* orthorhombic FeSe2, neutral Cu in an interstitial position (Cu_i), Fe-rich limit, 24-atom supercell: GGA-PBE (remark: doubtful) formation energy 2.25 eV
* Mg2ZnO3 in I4/mmm, neutral O vacancy (next to 5 Mg and 1 Zn), under +0.75% of biaxial strain in the (001) plane, 30-atom cell, from the pure elements: SevenNet-l3i5 (machine-learned potential) formation energy 6.06 eV